Relaxed structures from a DFT study of As on In's site at the P core of the 30° Shockley partial in InP (F-43m)

They can include metastable forms and reference structures, such as a clean host or a free molecule. Learned potentials proposed many of the starting structures, and made any amorphous part.

The defect in the dipole's cell (AsIn287P288, charge -2), relaxed in r2SCAN:
576
Lattice="22.3452 -20.4671 0.9988 21.172 20.4671 -0.9253 0 0 16.707" pbc="T T T"
P 13.008 9.793 -0.43
P 17.867 6.358 -0.253
In 27.541 7.228 -0.256
In 15.435 10.627 -0.292
In 29.907 10.663 -0.326
P 15.476 13.191 -0.259
P 25.135 6.377 -0.202
In 20.285 7.212 -0.206
P 20.284 9.774 -0.216
P 27.512 9.783 -0.25
In 22.699 10.635 -0.204
P 22.727 13.195 -0.159
In 17.901 14.039 -0.176
In 25.14 14.065 -0.185
P 17.982 16.597 -0.079
P 25.209 16.622 -0.101
In 20.41 17.465 -0.055
In 15.709 0.371 0.061
P 18.293 -3.844 0.217
In 27.993 -2.974 0.224
P 13.412 -0.675 0.179
P 15.959 -7.26 0.369
P 32.979 -3.735 0.36
In 13.529 -3.169 0.425
In 32.953 -6.316 0.469
P 8.73 -7.268 0.65
In 11.14 -6.446 0.565
P 11.117 -3.924 0.63
In 6.45 -2.951 0.759
In 35.423 -2.928 0.844
P 6.683 -0.397 0.83
In 4.282 0.437 0.979
P 42.971 -0.443 1.094
In 40.58 0.421 1.167
P 4.435 2.997 1.233
P 35.622 -0.397 1.28
In 6.877 3.835 1.281
P 6.926 6.401 1.388
In 35.925 3.88 1.52
P 11.826 2.845 1.598
P 35.968 6.429 1.564
In 9.37 7.2 1.562
In 11.796 10.671 1.639
P 33.517 3.124 1.688
P 14.219 6.333 1.724
In 31.139 7.285 1.706
P 31.125 9.826 1.741
In 14.233 3.748 1.79
P 28.754 6.386 1.825
In 16.636 7.198 1.825
P 16.648 9.766 1.805
In 26.31 10.636 1.846
P 19.151 2.967 1.916
P 26.415 2.972 1.946
In 21.562 3.816 1.945
In 28.815 3.827 1.883
P 21.511 6.373 1.888
In 23.922 7.223 1.885
P 23.902 9.78 1.882
In 19.067 10.622 1.869
P 19.102 13.184 1.914
P 26.317 13.189 1.895
In 21.519 14.046 1.934
P 31.261 -0.45 1.971
P 21.593 16.605 2.028
In 24.013 17.481 2.001
P 24.166 -0.439 2.098
In 11.961 0.274 2.077
In 19.333 0.417 2.109
In 26.565 0.419 2.06
In 21.944 -16.624 2.247
P 16.953 -0.449 2.16
P 19.534 -17.486 2.3
P 22.009 -14.064 2.334
In 24.426 -13.21 2.329
In 21.99 -6.391 2.339
P 21.925 -3.837 2.264
P 29.23 -3.83 2.346
In 17.096 -2.998 2.315
In 24.334 -2.989 2.262
In 33.508 0.658 2.329
In 17.2 -13.202 2.404
P 17.202 -10.651 2.443
P 24.445 -10.649 2.365
In 19.608 -9.797 2.382
In 26.866 -9.802 2.4
P 19.582 -7.243 2.37
P 26.855 -7.241 2.374
In 29.277 -6.388 2.445
In 31.653 -2.948 2.384
P 31.728 -10.682 2.529
In 14.771 -6.466 2.498
P 14.745 -3.936 2.503
In 12.372 -9.83 2.572
P 12.362 -7.292 2.625
P 34.167 -7.216 2.584
In 9.963 -2.963 2.746
In 7.547 -6.409 2.754
In 36.604 -6.402 2.817
P 7.573 -3.87 2.833
P 36.667 -3.842 2.914
In 39.117 -3.014 3.014
In 7.858 0.396 2.99
P 3.032 -0.425 3.053
In 0.634 0.429 3.13
P 39.375 -0.464 3.234
In 36.984 0.368 3.35
P 8.079 2.955 3.37
P 10.084 -0.569 3.519
P 37.098 2.952 3.572
In 10.559 3.674 3.647
P 10.576 6.283 3.668
In 34.771 7.259 3.671
P 13.003 9.773 3.744
In 32.374 3.983 3.804
P 32.339 6.509 3.799
In 12.987 7.188 3.791
In 29.92 10.649 3.846
P 15.514 2.938 3.921
P 17.875 6.366 3.926
In 27.545 7.233 3.916
P 27.518 9.785 3.924
In 15.427 10.624 3.882
P 15.461 13.192 3.916
P 22.796 2.97 4.043
P 30.027 2.968 3.958
In 17.922 3.805 3.994
In 25.198 3.821 4.025
P 25.139 6.377 3.971
In 20.291 7.215 3.971
P 20.281 9.775 3.96
In 22.695 10.63 3.973
P 22.714 13.188 4.017
In 17.887 14.036 4.003
In 25.124 14.053 3.991
In 30.117 0.39 4.098
P 17.957 16.596 4.109
P 25.178 16.608 4.081
In 20.382 17.465 4.122
P 20.571 -0.438 4.198
P 27.725 -0.444 4.187
In 15.722 0.386 4.242
In 22.96 0.418 4.177
P 23.139 -17.477 4.33
In 25.563 -16.618 4.322
P 13.354 -0.469 4.295
In 18.318 -16.635 4.396
P 25.632 -14.055 4.416
In 20.796 -13.212 4.427
In 23.224 -9.799 4.45
P 23.205 -7.24 4.434
P 18.323 -3.848 4.4
P 25.559 -3.84 4.37
In 20.716 -2.988 4.351
In 27.977 -2.985 4.406
P 18.388 -14.073 4.48
In 28.06 -13.207 4.47
P 20.811 -10.652 4.468
P 28.09 -10.64 4.497
P 30.533 -7.216 4.549
In 18.378 -6.399 4.467
In 25.623 -6.395 4.45
P 32.993 -3.726 4.532
In 13.503 -2.996 4.543
P 13.599 -10.67 4.634
In 16.005 -9.826 4.554
In 30.521 -9.794 4.597
P 15.991 -7.285 4.572
In 32.955 -6.311 4.642
In 11.165 -6.456 4.738
P 8.747 -7.276 4.821
P 11.142 -3.928 4.795
In 6.416 -2.978 4.938
In 35.463 -2.973 5.014
P 6.562 -0.42 5.072
In 33.594 0.65 5.127
In 4.189 0.441 5.184
P 42.907 -0.441 5.269
In 40.513 0.419 5.361
P 4.415 2.998 5.414
In 6.865 3.829 5.448
P 35.84 -0.474 5.484
P 6.918 6.395 5.565
In 35.951 3.886 5.679
P 35.977 6.432 5.748
In 9.364 7.193 5.724
P 11.816 2.849 5.831
In 11.792 10.667 5.81
P 33.561 3.1 5.862
P 14.216 6.337 5.906
In 31.134 7.289 5.908
P 31.129 9.828 5.926
In 14.24 3.757 5.975
In 28.803 3.83 6.025
P 28.749 6.387 6
In 16.637 7.199 6.001
P 16.643 9.766 5.98
In 19.063 10.617 6.046
In 26.31 10.625 6.021
P 19.178 2.973 6.1
P 26.405 2.972 6.12
In 21.585 3.82 6.126
P 21.518 6.376 6.064
In 23.929 7.221 6.06
P 23.901 9.776 6.057
P 19.094 13.177 6.088
P 26.307 13.176 6.068
In 21.508 14.039 6.11
P 31.465 -0.378 6.174
P 21.567 16.597 6.201
In 23.977 17.475 6.174
P 17.003 -0.444 6.315
P 24.14 -0.442 6.293
In 19.376 0.424 6.279
In 26.529 0.419 6.263
In 21.922 -16.62 6.42
In 24.333 -2.991 6.447
In 12.067 0.319 6.39
P 19.512 -17.488 6.474
P 21.999 -14.06 6.508
In 24.415 -13.2 6.5
P 24.443 -10.639 6.538
P 26.863 -7.226 6.548
In 21.992 -6.392 6.524
P 21.925 -3.838 6.454
P 29.256 -3.802 6.515
In 17.113 -2.993 6.483
In 17.208 -13.202 6.587
P 17.208 -10.652 6.639
In 19.611 -9.796 6.565
In 26.864 -9.788 6.574
P 19.585 -7.241 6.56
In 29.286 -6.363 6.611
P 14.735 -3.871 6.605
In 31.682 -2.902 6.558
P 31.725 -10.688 6.699
In 12.39 -9.87 6.739
In 14.771 -6.419 6.651
P 12.396 -7.34 6.771
P 34.164 -7.22 6.758
In 7.54 -6.442 6.918
In 9.96 -3.119 6.92
In 36.6 -6.408 7.005
P 7.543 -3.9 7.009
P 36.654 -3.848 7.121
In 39.096 -2.998 7.204
P 2.941 -0.431 7.232
In 7.666 0.423 7.216
In 0.569 0.437 7.298
P 39.322 -0.445 7.455
P 8.072 2.956 7.549
In 36.929 0.448 7.602
P 9.926 -0.641 7.723
P 37.098 3.003 7.765
P 10.563 6.314 7.846
In 10.554 3.717 7.854
In 34.767 7.257 7.858
P 13.002 9.785 7.92
In 32.36 3.898 7.954
P 32.35 6.45 7.969
In 12.983 7.204 7.969
In 29.913 10.645 8.024
P 15.535 2.965 8.099
P 29.99 3.002 8.125
P 17.884 6.381 8.102
In 20.3 7.222 8.147
In 27.544 7.221 8.098
P 20.283 9.779 8.137
P 27.515 9.776 8.102
In 15.43 10.623 8.061
In 22.696 10.629 8.149
P 15.469 13.188 8.095
In 30.172 0.455 8.205
P 22.801 2.97 8.23
In 17.943 3.823 8.168
In 25.206 3.821 8.209
P 25.137 6.376 8.152
P 22.707 13.185 8.193
In 17.894 14.036 8.179
In 25.116 14.041 8.164
P 25.144 16.595 8.249
P 27.777 -0.428 8.336
P 17.967 16.595 8.279
In 20.392 17.465 8.308
P 20.544 -0.433 8.405
In 15.809 0.425 8.382
In 22.94 0.417 8.376
P 23.117 -17.473 8.502
In 25.538 -16.602 8.49
P 25.574 -3.831 8.548
In 20.705 -2.985 8.534
P 13.461 -0.458 8.477
In 18.331 -16.628 8.584
P 25.619 -14.043 8.588
In 20.802 -13.209 8.609
In 28.048 -13.203 8.639
P 20.82 -10.65 8.647
In 23.232 -9.797 8.63
P 23.216 -7.239 8.613
In 25.632 -6.388 8.628
P 18.306 -3.837 8.589
In 27.993 -2.973 8.578
P 18.396 -14.069 8.663
P 28.084 -10.635 8.668
In 15.989 -9.798 8.731
P 15.966 -7.243 8.747
P 30.526 -7.202 8.716
In 18.369 -6.392 8.651
P 32.98 -3.732 8.71
In 13.549 -3.005 8.694
P 13.589 -10.663 8.835
In 30.509 -9.773 8.753
In 32.953 -6.313 8.816
In 11.187 -6.565 8.873
P 11.237 -4.055 8.882
P 8.744 -7.284 8.99
In 6.367 -2.996 9.101
In 35.425 -2.927 9.197
P 6.389 -0.435 9.236
In 4.06 0.472 9.354
P 42.941 -0.444 9.476
In 40.556 0.419 9.532
P 35.63 -0.396 9.636
P 4.389 3.013 9.579
In 6.844 3.841 9.619
P 6.907 6.407 9.734
In 35.927 3.879 9.881
P 35.971 6.429 9.935
In 9.334 7.267 9.872
P 9.96 -0.64 9.979
P 11.854 2.957 10.009
P 33.519 3.125 10.044
In 11.795 10.684 9.985
In 14.274 3.818 10.148
P 14.233 6.384 10.081
In 31.143 7.29 10.063
P 31.131 9.834 10.099
In 28.817 3.83 10.239
P 21.517 6.376 10.244
P 28.757 6.389 10.183
In 16.656 7.223 10.18
In 23.927 7.225 10.24
P 16.654 9.785 10.161
P 23.905 9.781 10.234
In 19.075 10.631 10.225
In 26.314 10.633 10.196
P 26.316 13.187 10.238
P 31.266 -0.448 10.325
P 19.166 2.975 10.285
P 26.417 2.974 10.304
In 21.577 3.819 10.306
P 19.103 13.191 10.27
In 21.52 14.047 10.293
In 26.568 0.42 10.42
P 21.586 16.605 10.389
In 24.002 17.477 10.367
P 16.92 -0.425 10.542
P 24.17 -0.438 10.464
In 12.203 0.45 10.51
In 19.32 0.425 10.483
In 21.928 -16.619 10.606
P 21.93 -3.838 10.628
In 24.339 -2.989 10.622
P 19.523 -17.489 10.657
P 22.004 -14.06 10.691
In 24.419 -13.204 10.688
P 24.445 -10.644 10.72
In 19.613 -9.798 10.74
P 19.588 -7.243 10.732
P 26.857 -7.236 10.727
In 21.996 -6.392 10.698
P 29.233 -3.828 10.698
In 17.094 -2.976 10.673
In 31.655 -2.946 10.736
In 33.514 0.659 10.684
In 17.202 -13.202 10.762
P 17.207 -10.649 10.802
In 26.866 -9.795 10.753
In 14.751 -6.38 10.838
In 29.279 -6.385 10.794
P 14.7 -3.819 10.822
P 31.714 -10.631 10.86
In 12.381 -9.826 10.94
P 34.167 -7.205 10.934
In 9.976 -3.096 10.851
P 12.369 -7.284 10.993
In 7.547 -6.426 11.087
P 7.57 -3.879 11.145
In 36.605 -6.397 11.171
In 7.83 0.442 11.155
P 36.666 -3.838 11.27
In 39.116 -3.013 11.377
P 2.98 -0.431 11.469
In 0.595 0.434 11.523
P 39.375 -0.464 11.608
In 36.984 0.367 11.714
P 8.113 2.964 11.677
P 37.099 2.95 11.932
In 10.538 3.884 11.988
P 10.55 6.445 11.977
In 34.77 7.279 12.036
In 12.992 7.238 12.145
P 13.01 9.813 12.096
In 32.377 3.989 12.159
P 32.341 6.517 12.156
In 15.437 10.644 12.239
In 29.924 10.67 12.199
P 15.5 2.977 12.286
P 30.031 2.972 12.314
P 17.879 6.375 12.282
P 25.143 6.382 12.328
In 20.296 7.221 12.326
In 27.548 7.243 12.272
P 20.291 9.782 12.315
P 27.523 9.798 12.279
In 22.705 10.639 12.327
P 15.468 13.208 12.273
In 25.146 14.065 12.343
P 22.797 2.971 12.405
In 17.922 3.814 12.355
In 25.2 3.825 12.384
P 22.733 13.199 12.37
In 17.896 14.044 12.362
P 25.227 16.624 12.423
P 27.732 -0.445 12.543
In 22.949 0.419 12.537
In 30.122 0.393 12.453
P 17.966 16.602 12.469
In 20.393 17.467 12.49
P 20.554 -0.438 12.564
In 15.642 0.435 12.602
P 23.129 -17.472 12.686
In 25.552 -16.609 12.684
P 25.565 -3.841 12.727
In 20.705 -2.989 12.707
In 18.318 -16.636 12.757
P 18.392 -14.074 12.836
P 25.629 -14.049 12.775
In 20.799 -13.213 12.788
In 28.057 -13.2 12.825
P 20.817 -10.654 12.824
P 28.09 -10.634 12.85
In 23.23 -9.8 12.809
P 23.212 -7.243 12.792
In 18.372 -6.395 12.82
In 25.629 -6.396 12.808
P 18.307 -3.842 12.757
In 27.983 -2.988 12.763
P 13.191 -0.394 12.79
In 15.998 -9.802 12.896
P 15.973 -7.255 12.899
P 30.533 -7.206 12.902
P 32.993 -3.722 12.886
In 13.461 -2.964 12.91
P 13.593 -10.644 13.014
In 30.518 -9.781 12.951
In 32.957 -6.307 12.996
P 11.074 -3.802 13.044
In 11.131 -6.371 13.053
P 8.74 -7.249 13.17
In 6.477 -2.968 13.283
P 6.756 -0.411 13.347
In 35.462 -2.972 13.371
In 4.325 0.433 13.496
In 33.594 0.652 13.483
P 42.913 -0.441 13.668
In 40.519 0.421 13.737
P 4.446 2.993 13.75
P 35.837 -0.474 13.843
In 6.89 3.826 13.782
P 6.932 6.396 13.905
P 11.724 2.923 14.026
In 35.951 3.889 14.034
P 35.978 6.436 14.102
In 9.363 7.233 14.091
P 33.561 3.102 14.216
In 11.797 10.682 14.17
In 14.138 3.78 14.302
P 14.212 6.361 14.253
In 31.136 7.306 14.261
P 16.651 9.775 14.333
P 31.123 9.848 14.282
In 28.806 3.837 14.379
P 21.517 6.376 14.42
P 28.752 6.396 14.354
In 16.635 7.206 14.355
In 23.928 7.23 14.415
P 23.912 9.788 14.412
In 19.072 10.625 14.401
In 26.321 10.65 14.377
P 19.112 13.186 14.442
P 26.336 13.208 14.423
P 31.467 -0.378 14.529
P 19.161 2.968 14.459
P 26.408 2.975 14.475
In 21.572 3.817 14.484
In 21.53 14.049 14.465
In 24.035 17.484 14.528
P 24.143 -0.443 14.642
In 19.314 0.416 14.626
In 26.531 0.42 14.614
P 21.613 16.608 14.554
P 16.918 -0.444 14.664
P 19.519 -17.486 14.833
In 21.931 -16.622 14.785
P 21.923 -3.84 14.803
In 17.072 -2.995 14.833
In 24.332 -2.992 14.799
P 22.005 -14.062 14.869
In 17.208 -13.196 14.935
In 24.422 -13.203 14.867
P 24.449 -10.642 14.898
In 19.612 -9.796 14.916
In 26.871 -9.792 14.934
P 19.583 -7.243 14.907
P 26.867 -7.229 14.905
In 21.991 -6.394 14.875
P 29.259 -3.807 14.874
In 31.683 -2.903 14.914
As 12.288 0.484 14.948
P 17.206 -10.646 14.976
In 14.749 -6.423 14.987
In 29.291 -6.37 14.974
P 14.689 -3.88 14.957
P 31.724 -10.656 15.06
In 12.363 -9.785 15.096
P 12.334 -7.234 15.131
P 34.166 -7.208 15.114
In 10.042 -2.943 15.246
In 7.568 -6.379 15.281
In 36.603 -6.401 15.361
P 7.631 -3.829 15.361
P 36.656 -3.844 15.477
In 7.998 0.477 15.458
In 39.099 -2.997 15.561
P 3.076 -0.423 15.573
In 0.671 0.43 15.652
P 10.322 -0.474 15.78
P 39.317 -0.445 15.817
P 8.102 3.01 15.892
In 36.926 0.449 15.96
P 37.101 3.003 16.117
In 10.586 3.737 16.137
P 10.575 6.332 16.195
In 34.758 7.273 16.199
In 32.359 3.901 16.306
P 32.348 6.453 16.319
In 12.989 7.213 16.325
P 15.466 2.921 16.419
P 29.991 3.002 16.477
In 17.881 3.792 16.515
In 30.171 0.455 16.558
P 22.797 2.968 16.581
In 25.202 3.822 16.561
P 20.534 -0.438 16.73
P 27.777 -0.43 16.687
In 22.93 0.414 16.715
In 25.58 -16.624 16.849
P 23.152 -17.476 16.854
In 18.333 -16.625 16.938
P 25.639 -14.06 16.945
P 25.574 -3.834 16.899
In 20.692 -2.988 16.877
P 18.395 -14.065 17.013
In 20.803 -13.209 16.964
In 28.068 -13.215 16.995
P 20.819 -10.65 16.999
P 28.092 -10.646 17.026
In 23.232 -9.797 16.984
P 23.215 -7.239 16.965
In 18.359 -6.398 16.993
In 25.632 -6.391 16.982
In 15.988 -9.809 17.071
In 30.518 -9.789 17.135
P 30.53 -7.214 17.083
P 13.577 -10.643 17.165
